Calculated properties

According to revPBE, Pb2ZrNbO6 (space group P4/mmm) (at 9 GPa) has an electronic density of states at the Fermi level N(E_F) of 0.372 states/eV per atom. According to LDA, CuZnAlSb2 (space group Pmmm, no. 47) has an electronic density of states at the Fermi level N(E_F) of 0.421 states/eV per atom. At the PBEsol level, WC-type HfN shows an electronic density of states at the Fermi level N(E_F) of 0.892 states/eV per atom and a mean Fermi speed of 3.179 10⁵ m/s. According to PBE, HfZrCN (space group P-6m2) (-3% biaxial strain in the (0001) plane, other dimensions held) has an electronic density of states at the Fermi level N(E_F) of 0.250 states/eV per atom, a strain energy per atom of 45.29 meV atom⁻¹ and a mean in-plane normal stress in the tension-positive convention of -20.35 GPa. At the PBE+D3(BJ) level, PdPbBi (space group I4mm, no. 107) shows an electronic density of states at the Fermi level N(E_F) of 0.413 states/eV per atom and a mean Fermi speed of 8.747 10⁵ m/s. According to optB88-vdW, PtTe2 (space group P-3m1) (remark: doubtful: it relaxed to a cell whose proportions differ from the given one's by over 8%) has an electronic density of states at the Fermi level N(E_F) of 0.436 states/eV per atom and a mean Fermi speed of 4.722 10⁵ m/s. At the r2SCAN+rVV10 level, WReS2Te2 (space group P3m1, no. 156) shows an electronic density of states at the Fermi level N(E_F) of 0.602 states/eV per atom. According to PBE, TiNbGe2 (space group Amm2, no. 38) has an electronic density of states at the Fermi level N(E_F) of 0.469 states/eV per atom and a mean Fermi speed of 5.478 10⁵ m/s. According to PBEsol, Cu5NiSn2 (space group Amm2, no. 38) (at 7.5 GPa) has an electronic density of states at the Fermi level N(E_F) of 0.371 states/eV per atom. At the PBEsol level, a sheet of MnFeBr4 shows an electronic density of states at the Fermi level N(E_F) of 0.878 states/eV per atom, a near-E_F spin polarization of -100 % and a largest local magnetic moment (spin contribution) of 4.342 Bohr magnetons. At the PBE level, PtNiCu2 (space group C2/m, no. 12) shows an electronic density of states at the Fermi level N(E_F) of 0.590 states/eV per atom, a mean Fermi speed of 4.593 10⁵ m/s, a G_H of 69.36 GPa, an E_VRH of 184.8 GPa, a Voigt-Reuss-Hill Poisson ratio ν_VRH of 0.333 and a longitudinal sound speed in the polycrystalline material of 4.709 km s⁻¹. According to r2SCAN, MgHfAgTl (space group F-43m, no. 216) has an electronic density of states at the Fermi level N(E_F) of 0.334 states/eV per atom and a mean Fermi speed of 5.643 10⁵ m/s. At the MS2 level, Zn2AsI (space group P-6m2, no. 187) shows an electronic density of states at the Fermi level N(E_F) of 0.187 states/eV per atom and a mean Fermi speed of 5.961 10⁵ m/s. According to BLYP, LuSe (space group P63mc) has an electronic density of states at the Fermi level N(E_F) of 1.585 states/eV per atom and a mean Fermi speed of 2.247 10⁵ m/s. At the revPBE level, MoSi2 (space group Fm-3m, no. 225) shows an electronic density of states at the Fermi level N(E_F) of 0.797 states/eV per atom, a mean Fermi speed of 3.986 10⁵ m/s and an energy per atom referenced to the P6222 structure of 813.6 meV atom⁻¹. According to SCAN, Pb2CGe (space group R3m, no. 160) (+1.8% shear strain between [0001] and [1-100]) has an electronic density of states at the Fermi level N(E_F) of 0.232 states/eV per atom. According to MS2, alpha-Ti (space group P63/mmc) has an electronic density of states at the Fermi level N(E_F) of 0.822 states/eV per atom and an energy per atom referenced to the P6/mmm structure of 0.15 meV atom⁻¹. At the PBEsol level, AgAl (space group Pmmn, no. 59) shows an electronic density of states at the Fermi level N(E_F) of 0.230 states/eV per atom. At the PBEsol level, Fe4Se3Te (space group Pmm2) (+1% biaxial strain in the (001) plane) shows an electronic density of states at the Fermi level N(E_F) of 1.030 states/eV per atom, a largest local magnetic moment (spin contribution) of 1.975 Bohr magnetons and a mean in-plane normal stress in the tension-positive convention of 1.470 GPa. According to PBE, ScGe2InTe5 (space group P3m1, no. 156) (+0.5% biaxial strain in the (0001) plane) has an electronic density of states at the Fermi level N(E_F) of 0.109 states/eV per atom. According to r2SCAN, Sn2Si3Ge4C (space group P3m1, no. 156) (remark: doubtful: the k-mesh, or the interpolation on it, may be too coarse) has an electronic density of states at the Fermi level N(E_F) of 0.194 states/eV per atom. According to PBE, Nb2SC (space group Imm2) has an electronic density of states at the Fermi level N(E_F) of 0.221 states/eV per atom and a mean Fermi speed of 3.254 10⁵ m/s. At the r2SCAN level, TiBiFe2O6 (space group R3, no. 146) shows an electronic density of states at the Fermi level N(E_F) of 1.204 states/eV per atom and a largest local magnetic moment (spin contribution) of 3.817 Bohr magnetons. At the r2SCAN+rVV10 level, CoPdZnIn (space group F-43m, no. 216) (at 4 GPa) shows an electronic density of states at the Fermi level N(E_F) of 0.431 states/eV per atom, a mean Fermi speed of 7.511 10⁵ m/s, a near-E_F spin polarization of -36.57 % and a largest local magnetic moment (spin contribution) of 1.882 Bohr magnetons.